DFT results

MgCd2STe2 [P3m1]; PBEsol; K0: 44 GPa
Nb4NiPt [No. 99]; MACE-MPA-0 (machine-learned potential); K0: 204 GPa
Ba2CuSr2 [No. 123]; PBEsol; K0: 16 GPa
LaRh4In6 [I-42m]; PBEsol; K0: 108 GPa
Ni5PdSnSr2 [No. 8]; PBEsol; K0: 94 GPa
Cd4S4SeZn [No. 1]; PET-MAD-S 1.6 (machine-learned potential); K0: 61 GPa
ScHf2Al3 [Imma]; PET-OMAD-S (machine-learned potential); K0: 96 GPa
AuFePt2 [No. 166]; EAM (force field); K0: 211 GPa
CuMn2Ni2Pd [No. 139]; MACE-MPA-0 (machine-learned potential); K0: 151 GPa
Ag2AlBiS4 [No. 31]; PBEsol; K0: 48 GPa
Pb4SSeTe2 [No. 8]; PBEsol; K0: 49 GPa
CoFe6 [No. 166]; PET-OMat-S (machine-learned potential); K0: 151 GPa